Computed values

zinc molybdate (ZnMoO₄) [C2/c, #15], freestanding sheet, thickness 1 layer
functional: rVV10
computed direct band gap: 2.996 eV
measured: bulk ZnMoO4 (wolframite, P2/c): band gap 3.22 eV

W₃Ta₄ [Cm, #8], (010) face, film thickness 8.0 Å
functional: HSEsol
density of states within about 0.2 eV of the Fermi energy: 0.597 states/eV per atom